crystal  space group  method  result
Nb3CoAl3Si2  P-62m  DFT-r2SCAN  Nb 4d PDOS at EF (states/eV/Nb atom) 0.67; Co 3d PDOS at EF (states/eV/Co atom) 0.81; Al 3p PDOS at EF (states/eV/Al atom) 0.090; Si 3p PDOS at EF (states/eV/Si atom) 0.057
HfB12  Fm-3m  DFT-r2SCAN  Hf 5d PDOS at EF (states/eV/Hf atom) 0.32; B 2p PDOS at EF (states/eV/B atom) 0.071
iron germanide (Fe₁₉Ge₁₂)  #5  DFT-r2SCAN  Fe 3d PDOS at EF (states/eV/Fe atom) 0.61; Ge 4s PDOS at EF (states/eV/Ge atom) 0.051; Ge 4p PDOS at EF (states/eV/Ge atom) 0.23
Zr3Ta2Ge3  P63/mcm  DFT-r2SCAN  Zr 4d PDOS at EF (states/eV/Zr atom) 0.76; Ta 5d PDOS at EF (states/eV/Ta atom) 0.77; Ge 4s PDOS at EF (states/eV/Ge atom) 0.015; Ge 4p PDOS at EF (states/eV/Ge atom) 0.060
lithium yttrium telluride (LiY₂Te₃)  #71  r2SCAN+rVV10  Y 4d PDOS at EF (states/eV/Y atom) 0.85; Te 5s PDOS at EF (states/eV/Te atom) 0.002; Te 5p PDOS at EF (states/eV/Te atom) 0.069
La₂AgAu₆ intermetallic  #164  DFT-r2SCAN  La 5d PDOS at EF (states/eV/La atom) 0.84; La 4f PDOS at EF (states/eV/La atom) 0.095; Ag 4d PDOS at EF (states/eV/Ag atom) 0.052; Au 5d PDOS at EF (states/eV/Au atom) 0.057
MgTa₄Pt₅ intermetallic  #123  DFT-r2SCAN  Ta 5d PDOS at EF (states/eV/Ta atom) 0.60; Pt 5d PDOS at EF (states/eV/Pt atom) 0.22
Mg₂Pd₃Ga intermetallic  #65  DFT-r2SCAN  Pd 4d PDOS at EF (states/eV/Pd atom) 0.24; Ga 4s PDOS at EF (states/eV/Ga atom) 0.093; Ga 4p PDOS at EF (states/eV/Ga atom) 0.50